First-principles data

PBE+D2 run on FeOCl-type ZrNBr, 2D sheet, 2 layers finished: computed E_gap = 1.83 eV